| formula | case | method | remark | result |
|---|---|---|---|---|
| bare Mo(110) surface | reaction [C5H7O2]* + Ru(EtCp)2 → EtCp* + [C5H7O2]Ru(EtCp)* (Ru(EtCp)2 = bis(ethylcyclopentadienyl)ruthenium) at a full inhibitor layer of acetylacetone (enol) (bound by Hacac → C5H7O2* + ½ H2; 3.3 per nm²), less one molecule per cell,, 1.54 nm² cell, gas at 10 Pa | transition-state theory on r²SCAN+rVV10 | not checked against measurements; from a constrained structure, not a true saddle; the final products' energy is unknown; the reference layer relaxed to a lower form; with estimated vibrations | log₁₀ of the net reaction rate per surface site (s⁻¹) at 150 °C, side reactions ignored -49.5; log₁₀ of the net reaction rate per surface site (s⁻¹) at 250 °C, side reactions ignored -40.3; log₁₀ of the net reaction rate per surface site (s⁻¹) at 350 °C, side reactions ignored -34.1 |
| amorphous Al2O3 surface with an OH density of 7.2 nm⁻² | reaction O-H* + BuCCH → O-(BuCCH·H)* (BuCCH = 1-hexyne), 1.11 nm² cell, gas at 10 Pa | transition-state theory on rev-vdW-DF2//r²SCAN+rVV10 | this method missed its lab check on sticking probabilities; includes a surface proton's move; one patch of a glass that a learned potential made; other bonds change too; the product can fall back, so it assumes a further step that takes 1 s; the slab has a lower form | log₁₀ of the net reaction rate per surface site (s⁻¹) at 150 °C, side reactions ignored -9.0; log₁₀ of the net reaction rate per surface site (s⁻¹) at 250 °C, side reactions ignored -9.5; log₁₀ of the net reaction rate per surface site (s⁻¹) at 350 °C, side reactions ignored -10.4; log₁₀ of the net reaction rate per surface site (s⁻¹) at 450 °C, side reactions ignored -11.0 |